## CaCN2 (I4/mcm)
r²SCAN results
net magnetic moment μ: 0.0 μB/atom

## chalcopyrite BeSiAs₂
r²SCAN results
net magnetic moment μ: 0.0 μB/atom

## gamma-copper(I) bromide (F4̄3m)
GGA-PBE results
net magnetic moment μ: 0.0 μB/atom

## K₂Y₂FeO₅ (P1)
r²SCAN+U results
net magnetic moment μ: 0.0 μB/atom

## Rb2ZrF6 (Fm-3m)
r²SCAN+U results
net magnetic moment μ: 0.0 μB/atom

## β-silver selenide
r²SCAN results
net magnetic moment μ: 0.0 μB/atom

## RbNi₃O₄ (P4/mmm)
r²SCAN+rVV10 results
remark: the magnetic order is undecided
net magnetic moment μ: 0.4 μB/atom

## CoFeN₂ (I4̄2d)
r²SCAN results
net magnetic moment μ: 0.0 μB/atom

## Pt₈In₂Si (P4/mmm)
r²SCAN results
net magnetic moment μ: 0.0 μB/atom

## CsCdBSe₃ (Aem2)
r²SCAN results
net magnetic moment μ: 0.0 μB/atom

## NaLiV₂O₆ (C2)
r²SCAN results
net magnetic moment μ: 0.0 μB/atom

## Cs2LiRuO4 (Cmc21)
r²SCAN results
remark: the magnetic order is undecided
net magnetic moment μ: 0.1 μB/atom

## Cs₃VCl₆ (P2₁/c)
GGA-PBE results
net magnetic moment μ: 0.0 μB/atom

## YAlGe (Pnma)
r²SCAN results
net magnetic moment μ: 0.0 μB/atom

## NaVO₂F₂ (P2₁)
GGA-PBE results
net magnetic moment μ: 0.0 μB/atom

## Ni3ZnN (Pm-3m)
GGA-PBE results
net magnetic moment μ: 0.0 μB/atom